PBE0-D4//rev-vdW-DF2 run on solid Cu(C14H28N3OS)2 (C14H28N3OS has SMILES CC(C)N(C(=O)N=C([S-])N(C(C)C)C(C)C)C(C)C), molecular solid, P-1, 1 f.u. per primitive cell (remark: the same calculation in rev-vdW-DF2 missed its lab check on differences between like compounds; melting and decomposition are ignored; this method overstates metal-organics' vapor pressures, on average over tenfold; a very soft mode may overstate the entropy and pressure) finished: log₁₀(P_sat/Pa) at 25 °C = -8.4, log₁₀(P_sat/Pa) at 225 °C = 3.6, log₁₀(P_sat/Pa) at 275 °C = 5.2, log₁₀(P_sat/Pa) at 325 °C = 6.5, temperature at which the vapour pressure of the solid reaches 1 Torr = 460 K